DFT results

Cs5PtSb2 (No. 166) by r2SCAN+rVV10 => mean Bader basin volume (Cs) 39.6 Å³, mean Bader basin volume (Pt) 36.6 Å³, mean Bader basin volume (Sb) 53.6 Å³
Mn(SCN)2·4H2O (P21/c) by r2SCAN+rVV10 shifted to the HSE06 gap => refractive index at 589 nm (at 5° from c) 1.53, refractive index at 589 nm (nearly perpendicular to the bc plane) 1.70, refractive index at 589 nm (along b) 1.82
AuSn4SeS2 (No. 10) by r2SCAN => bulk modulus 59 GPa
AgGa(SeO4)2 (P-3) by r2SCAN => volume 12.8 Å³ per atom
BaLa2Zn6 (No. 191) by r2SCAN => unscreened plasma energy of free electrons 3.61 eV, least unscreened plasma energy over polarisations 3.44 eV, lowest plasmon 11.00 eV, plasmonic quality −ε1/ε2 at 633 nm 0.52, sunlight absorbed by an opaque piece 36 %, daylight through a 10 nm film 35 %
BiMoO4 (No. 30) by r2SCAN+U => hole mass (along a) 2.3 m_e, hole mass (along b) 3.2 m_e, hole mass (along c) 3.6 m_e
Li2SrAsH (Cmcm) by r2SCAN shifted to the HSE06 gap => refractive index at long wavelengths 2.56, electronic permittivity 6.54, refractive index at 589 nm 2.90, birefringence at long wavelengths 0.136, birefringence at 589 nm 0.210, onset of direct absorption at 1 per μm 2.26 eV
Pu2IBr3 (No. 12) by r2SCAN+rVV10 => mean Bader charge (Pu) 1.42 e, mean Bader charge (I) -0.67 e, mean Bader charge (Br) -0.73 e
Sr6(BP4O16)(PO4) (No. 120) by r2SCAN => field gradient Vzz (B) -0.017 ×10²¹ V/m², field gradient's asymmetry (B) 0.00, quadrupole coupling size (B) 0.017 MHz, highest NQR line (B) 0.008 MHz
Sr8PdPtAu2 (No. 10) by r2SCAN => elastic constant (C11) 36.4 GPa, elastic constant (C12) 14.8 GPa, elastic constant (C13) 18.6 GPa, elastic constant (C22) 36.2 GPa, elastic constant (C23) 19.9 GPa, elastic constant (C33) 37.9 GPa
CsSmGeSe4 (No. 19) by r2SCAN+rVV10 (remark: 4f levels left out) => gap slope with pressure -74.7 meV/GPa, calculated gap slope with log volume 1.70 eV, calculated least direct gap slope with log volume 0.13 eV, hydrostatic bulk modulus 22.8 GPa
HfRuIrZn (No. 216) by r2SCAN => reflectance (450 nm) 37 %, reflectance (550 nm) 52 %, reflectance (633 nm) 56 %, reflectance (650 nm) 56 %
TaRh5In4 (No. 123) by r2SCAN => resistivity times mean free path along worst axis 15.1 ×10⁻¹⁶ Ω m²
Sc8CP3Se3 (R-3m) by r2SCAN => resistivity times mean free path along worst axis 36.4 ×10⁻¹⁶ Ω m²
CsNiRuBr6 (No. 149) by r2SCAN+U+rVV10 => net magnetic moment 0.00 μB per atom
K2AgH3 (Cmce) by r2SCAN => field gradient Vzz (Ag) 5.50 ×10²¹ V/m², field gradient's asymmetry (Ag) 0.83